First-principles data

1. a bilayer of α-In2Se3-type In2S3 (fourfold side down) on α-In2Se3-type In2S3 (fourfold side up) in AcBbA AbBcA stacking, under a vertical pressure of 1 GPa, sites lettered from the bottom, anions in capitals: DFT (LDA) (remark: not checked against measurements; a layer's own planes slip at some shifts, so it may keep its form only by symmetry) energy (enthalpy) relative to AcBbA BcCaB stacking 140.91 meV per unit cell, spacing of the atomic planes bounding the van der Waals gap 3.454 angstrom